Formula & Symmetry & Method & Magnetization M [μ_B/atom] \\
\hline
cubic MgZrRh2 & Fm-3m, no. 225 & r²SCAN & 0.0 \\